First-principles data

crystal, symmetry, method, me* [m₀]
ZrGeHf4O12, I222, GGA-PBE, 0.65